transition-state theory on rev-vdW-DF2//r²SCAN+rVV10 predicts that the reaction [C4H9S]* + HfCp(OMe)3 → OMe* + [C4H9S]Hf(C5H5)(OMe)2 (HfCp(OMe)3 = (cyclopentadienyl)trimethoxohafnium) at a full inhibitor layer of butanethiol (bound by BuSH + OH* → C4H9S* + H2O; 3.3 per nm²) on amorphous HfO2 with 6.7 OH/nm² (1.19 nm² supercell, gas pressure 10 Pa) (remark: not checked against measurements; from a constrained structure, not a true saddle; one patch of a glass that a learned potential made; with estimated vibrations) has an Arrhenius activation energy at 250 °C, relative to the adsorbed state of 0.47 eV, a log10 of the rate constant from the adsorbed state in s⁻¹ at 250 °C of 2.8 and a log10 of the reaction probability at 250 °C of -10.4.